1. TaFe2Ru in F-43m: r2SCAN electrons per atom (filled shells, Ta 5d) 4.0, band centre from the Fermi level (filled shells, Ta 5d) -3.19 eV, electrons per atom (filled shells, Fe 3d) 6.7, band centre from the Fermi level (filled shells, Fe 3d) -2.79 eV, electrons per atom (filled shells, Ru 4d) 7.4, band centre from the Fermi level (filled shells, Ru 4d) -3.17 eV
2. Hf2Ir3Sn2 in R3m: r2SCAN electrons per atom (filled shells, Hf 5d) 2.9, band centre from the Fermi level (filled shells, Hf 5d) -3.70 eV, electrons per atom (filled shells, Ir 5d) 8.1, band centre from the Fermi level (filled shells, Ir 5d) -3.74 eV, electrons per atom (filled shells, Sn 5s) 1.3, band centre from the Fermi level (filled shells, Sn 5s) -9.17 eV
3. Bi2Ti4O11 in C2/m: r2SCAN electrons per atom (filled shells, O 2p) 4.9, band centre from the valence band top (filled shells, O 2p) -2.58 eV
4. PbCdCoO4 in Imma: r²SCAN+U electrons per atom (filled shells, Pb 6s) 1.0, band centre from the valence band top (filled shells, Pb 6s) -7.50 eV, electrons per atom (filled shells, Pb 6p) 0.9, band centre from the valence band top (filled shells, Pb 6p) -4.02 eV, electrons per atom (filled shells, Cd 4d) 9.9, band centre from the valence band top (filled shells, Cd 4d) -7.05 eV